Calculated properties

B2 PdAl (space group Pm-3m); PBEsol; ωln 13.4 meV; intrinsic London penetration depth 29 nm; coherence length ξ of the defect-free superconductor 2026 nm; electron–phonon coupling constant times mean square phonon energy 143 meV²
AsCaH2Ni (space group #187); PBEsol; ωln 25.8 meV; intrinsic London penetration depth 52 nm; coherence length ξ of the defect-free superconductor 2683 nm; electron–phonon coupling constant times mean square phonon energy 1445 meV²
LaPdHg (space group P-62m); PBEsol; ωln 9.1 meV; intrinsic London penetration depth 69 nm; coherence length ξ of the defect-free superconductor 726 nm; electron–phonon coupling constant times mean square phonon energy 53 meV²
CaP4Rh6 (space group #187); PBEsol; ωln 16.5 meV; intrinsic London penetration depth 85 nm; coherence length ξ of the defect-free superconductor 117 nm; superconducting gap variation over the Fermi surface 39 %; electron–phonon coupling constant times mean square phonon energy 292 meV²
Ac2BiPo (space group #166); PBEsol; ωln 7.9 meV; electron–phonon coupling constant times mean square phonon energy 23 meV²
LaMgZn (space group #189); PBEsol; ωln 9.8 meV; intrinsic London penetration depth 107 nm; coherence length ξ of the defect-free superconductor 173 nm; superconducting gap variation over the Fermi surface 33 %; electron–phonon coupling constant times mean square phonon energy 82 meV²
PtAg3 (space group Pm-3m); PBEsol; ωln 11.8 meV; electron–phonon coupling constant times mean square phonon energy 30 meV²
ScTi3N4 (space group I4/mmm); PBEsol; ωln 36.7 meV; intrinsic London penetration depth 39 nm; coherence length ξ of the defect-free superconductor 135 nm; superconducting gap variation over the Fermi surface 67 %; electron–phonon coupling constant times mean square phonon energy 1082 meV²